With non-SCC DFTB (tight binding), we obtain for high quartz (silicon dioxide) a ΔE (vs. P1 phase) of -23.20 meV/atom.